Within ωB97X-D3(BJ), an intermediate of the gas-phase ligand exchange W(CH3)6 + Zn(C2H5)2 → W(C2H5)(CH3)5 + Zn(C2H5)(CH3) (singlet, with both the old and the new bonds) is found to have a Zn–C distance (bond formed in the reaction) of 2.17 Å and a bond order (Mayer) of the Zn–C bond formed on going from reactants to products of 0.38.
the transition state for the gas-phase ligand-exchange reaction ZnH(C2H5) + SiH4 → ZnH2 + SiH3CH2CH3 (singlet path) was studied in ωB97X-D3(BJ), where its r(Zn–C) for the bond being broken equals 2.13 Å, its breaking-bond Zn-C MBO equals 0.50, its r(Si–H) for the bond being broken equals 1.66 Å, its breaking-bond Si-H MBO equals 0.54, its Zn-H distance (forming bond) equals 1.77 Å and its Mayer bond order of the incipient Zn···H bond equals 0.38.
the product complex for the gas-phase ligand-exchange reaction Nb(CH3)3Cl2 + Zn(C2H5)2 → Nb(C2H5)(CH3)2Cl2 + Zn(C2H5)(CH3) (singlet) was studied in ωB97X-D3(BJ), where its Zn–C distance (bond formed in the reaction) equals 1.95 Å and its bond order (Mayer) of the Zn–C bond formed on going from reactants to products equals 1.04.